Ir in No. 225, cleavage along a (111) plane doped with Rh at Ir sites, 1 Rh per 4 primitive in-plane unit cells (planar density 3.91 × 10¹⁴ cm⁻²), electrically neutral cell, fracture plane between layers initially 2.22 Å apart | r2SCAN+rVV10 on r2SCAN geometries (remark: the same calculation in r2SCAN missed its lab check) | change in the relaxed work of separation per Rh atom (its segregation energy from the crystal to the new surface, negative if it embrittles) -0.05 eV | relative change in the relaxed work of separation (from the pure crystal's) -0.5 %